Ag2Sb4Sr3 (C2/m) by r²SCAN+rVV10 -> imaginary part of the interband dielectric function at 3 eV 16, imaginary part of the interband dielectric function at 5 eV 6.7
Pd12AgSn3 (P4/mmm) by r²SCAN -> imaginary part of the interband dielectric function at 3 eV 11, imaginary part of the interband dielectric function at 5 eV 5.6
Al2MgRh2 (P4/mbm) by r²SCAN -> imaginary part of the interband dielectric function at 3 eV 6.3, imaginary part of the interband dielectric function at 5 eV 8.7
CePd2P2 (I4/mmm) by r²SCAN -> imaginary part of the interband dielectric function at 0.5 eV 16, imaginary part of the interband dielectric function at 0.75 eV 22, imaginary part of the interband dielectric function at 1 eV 28, imaginary part of the interband dielectric function at 1.25 eV 26, imaginary part of the interband dielectric function at 1.5 eV 21, imaginary part of the interband dielectric function at 2 eV 15
AsTaZr (I4/mmm) by r²SCAN -> imaginary part of the interband dielectric function at 3 eV 16, imaginary part of the interband dielectric function at 5 eV 12
C4Er4Ni13 (Cmmm) by r²SCAN -> imaginary part of the interband dielectric function at 0.5 eV 73, imaginary part of the interband dielectric function at 0.75 eV 49, imaginary part of the interband dielectric function at 1 eV 34, imaginary part of the interband dielectric function at 1.25 eV 27, imaginary part of the interband dielectric function at 1.5 eV 23, imaginary part of the interband dielectric function at 2 eV 19
BaSr2Ir (Cmcm) by r²SCAN+rVV10 -> imaginary part of the interband dielectric function at 3 eV 8.5, imaginary part of the interband dielectric function at 5 eV 3.1
La12Rh6Sn (Im-3) by r²SCAN -> imaginary part of the interband dielectric function at 0.5 eV 58, imaginary part of the interband dielectric function at 0.75 eV 43, imaginary part of the interband dielectric function at 1 eV 43, imaginary part of the interband dielectric function at 1.25 eV 39, imaginary part of the interband dielectric function at 1.5 eV 28, imaginary part of the interband dielectric function at 2 eV 17
BaCa2Pd2 (C2/m) by r²SCAN -> imaginary part of the interband dielectric function at 3 eV 6.1, imaginary part of the interband dielectric function at 5 eV 3.1
BeCoNpP2 (I-4m2) by r²SCAN -> imaginary part of the interband dielectric function at 0.5 eV 36, imaginary part of the interband dielectric function at 0.75 eV 26, imaginary part of the interband dielectric function at 1 eV 28, imaginary part of the interband dielectric function at 1.25 eV 29, imaginary part of the interband dielectric function at 1.5 eV 26, imaginary part of the interband dielectric function at 2 eV 17
CuPdSi (P4/nmm) by r²SCAN -> imaginary part of the interband dielectric function at 3 eV 9.0, imaginary part of the interband dielectric function at 5 eV 7.3
B4Pr (P4/mbm) by r²SCAN -> imaginary part of the interband dielectric function at 0.5 eV 56, imaginary part of the interband dielectric function at 0.75 eV 49, imaginary part of the interband dielectric function at 1 eV 31, imaginary part of the interband dielectric function at 1.25 eV 16, imaginary part of the interband dielectric function at 1.5 eV 9.8, imaginary part of the interband dielectric function at 2 eV 7.8